Simulation summary

SnGe3 [R3m] by PBEsol -> average volume per atom 26 Å^3/atom
CdHgSSe [P3m1] by PBEsol -> average volume per atom 27 Å^3/atom